{"compound": "Na₃Co₃Te₂O₁₂", "space_group": "P-1, No. 2", "method": "r²SCAN+rVV10", "remark": "the magnetic order is undecided", "largest atomic moment [μB]": 2.89, "magnetisation [T]": 0.22, "lead of parallel spins over the best other order [meV per magnetic atom]": 0.0}
{"compound": "RbKFe2S4", "space_group": "C2", "method": "r²SCAN", "largest atomic moment [μB]": 3.26, "magnetisation [T]": 0.00}
{"compound": "BaAgO₂", "space_group": "P4/mmm, No. 123", "method": "r²SCAN", "remark": "the magnetic order is undecided", "largest atomic moment [μB]": 0.10, "magnetisation [T]": 0.02, "size of the spin polarisation at Fermi level [%]": 75, "lead of parallel spins over the best other order [meV per magnetic atom]": 3}
{"compound": "tripotassium hexafluorocuprate", "space_group": "Fm-3m, No. 225", "method": "r²SCAN", "largest atomic moment [μB]": 1.23, "magnetisation [T]": 0.00, "lead of parallel spins over the best other order [meV per magnetic atom]": -2}
{"compound": "AgPbF₈", "space_group": "P2/m, No. 10", "method": "r²SCAN", "largest atomic moment [μB]": 0.43, "magnetisation [T]": 0.00, "lead of parallel spins over the best other order [meV per magnetic atom]": -5}
{"compound": "stannite Cu₂CoSiS₄", "method": "GGA-PBE", "largest atomic moment [μB]": 2.01, "magnetisation [T]": 0.00, "size of the spin polarisation at Fermi level [%]": 0.0, "lead of parallel spins over the best other order [meV per magnetic atom]": -48}
{"compound": "Gd2CSe", "space_group": "R-3m", "method": "GGA-PBE", "largest atomic moment [μB]": 6.88, "magnetisation [T]": 0.00, "size of the spin polarisation at Fermi level [%]": 0.0, "lead of parallel spins over the best other order [meV per magnetic atom]": -3}
{"compound": "Li3Fe4Se4", "space_group": "Cmm2", "method": "r²SCAN", "largest atomic moment [μB]": 3.07, "magnetisation [T]": 0.00, "size of the spin polarisation at Fermi level [%]": 0.0, "lead of parallel spins over the best other order [meV per magnetic atom]": -23}